With r²SCAN, we obtain for the (100) monoclinic MoSr₃N₄ surface (C2/c, No. 15) (N termination above N and Sr, from the bulk band edges) an electron affinity of 2.10 eV.
Calculations on the (131) monoclinic Ca₅P₈ surface (C2/m, No. 12) (P termination above P and Ca₅P₄, from the bulk band edges) with HSE06 yield an electron affinity of 2.81 eV.